DFT results

interstitial H near the SiO₂/Si(110) interface, 3.0 Å deep in the amorphous SiO₂ measured from interface #2, number of bonds: 1 to O for charge +1 e, 1 to Si for charge -1 e
functional: HSE06
remark: one site in one model; one charge is only metastable; its depth differs with its charge; this method missed its lab check; includes rebonding
1D configuration coordinate offset ΔQ, charge states +1/-1: 5.4 amu^½ Å

amorphous GaZnO_x (Ga/Zn = 5/1), H atom (of a hydroxyl; nearest O at 0.991 and 1.83 Å; its O has Ga at 1.89 Å (which has 4 O), Ga at 1.90 Å (4 O)) at interstitial H (charge +1; as a hydroxyl; nearest metals Ga at 2.4 Å, Ga at 2.5 Å, Ga at 2.7 Å, Ga at 3.1 Å and Ga at 3.4 Å)
functional: r2SCAN
remark: such values missed their lab check, which had only other elements; a learned potential made the glass; includes a lasting rearrangement of the glass
²H quadrupole coupling constant C_Q: 0.220 MHz
quadrupolar asymmetry parameter η_Q: 0.08

Cu on Si's site near the interface of pseudomorphic Si0.75Ge0.25 on Si(001), depth 2.0 Å in Si (interface 1), site coordinated by 4 Si
functional: HSE06
remark: one site in one model
vertical charge transition level above the Si₀.₇₅Ge₀.₂₅ VBM (charge 0 → -1): 0.38 eV
E_rel (q: 0 → -1, after the vertical transition): 0.15 eV
vertical charge transition level above the Si₀.₇₅Ge₀.₂₅ VBM (charge -1 → 0): 0.09 eV
E_rel (q: -1 → 0, after the vertical transition): 0.14 eV
1D configuration coordinate offset ΔQ, charge states 0/-1: 2.4 amu^½ Å

Ag in No. 225, Cd_Ag defect
functional: PBEsol on r²SCAN geometries
remark: not checked against measurements
heat of solution of Cd from bulk cadmium: -0.35 eV

Si(100)-(2×1), with one Cl on each dimer atom, etch step (*Si)2(*SiCl)SiCl + CF3(g) → (*Si)2SiCl(CF3) + *SiCl• (CF3• breaking the Si-Si dimer bond), 1.18 nm² cell
functional: r²SCAN+rVV10
change in outward dipole moment per cell from the initial surface to the transition state: 0.08 e Å
Hirshfeld atomic charge q(C) of the reacting atom at the TS: 0.24 e
out-of-plane dipole change per cell with the reaction products still adsorbed (relative to the surface before reaction, positive outwards): -0.05 e Å

Y₂Si₂O₇ glass, one H2 molecule, lowest-energy interstitial site of one cell, centre 2.5 Å from the nearest pristine host atom, shortest contact with the host H···O 2.17 Å
functional: rev-vdW-DF2 on r²SCAN+rVV10 geometries
remark: not checked against measurements; a learned potential made the glass
binding energy of the dissolved species in the host (free gas as zero, negative if bound): -0.15 eV

a rearranged form of hydroxylated hexagonal La2O3(0001), with OH, after replacing 10.0 OH per nm² by Br, 1.20 nm² cell
functional: RPBE//r²SCAN+rVV10
remark: a rebuilt layer, which a real surface needn't reach
modification-induced vacuum level shift, measured against the potential deep inside the slab: 2.62 eV

Al₂O₃ on SiO₂ (both amorphous), O vacancy (charge +2; 4.8 Å into the amorphous SiO2 from the interface; nearest its centre are O at 2.5 Å, O at 2.6 Å and Si at 2.6 Å) in a stack
functional: PBEsol on HSE06 geometries
remark: atoms' shifts narrowly missed their lab check; one small model of the interface; atoms move off their sites
defect-induced initial-state O 1s CLS of a single atom at 2.5 Å from the centre of the defect: 1.51 eV
defect-induced initial-state O 1s CLS of a single atom at 2.6 Å from the centre of the defect: 1.65 eV
defect-induced initial-state Si 2p CLS of a single atom at 2.6 Å from the centre of the defect: 1.79 eV
defect-induced initial-state O 1s CLS of a single atom at 2.8 Å from the centre of the defect: 0.89 eV
defect-induced initial-state O 1s CLS of a single atom at 2.9 Å from the centre of the defect: 1.26 eV
defect-induced initial-state O 1s CLS of a single atom at 3.0 Å from the centre of the defect: 1.54 eV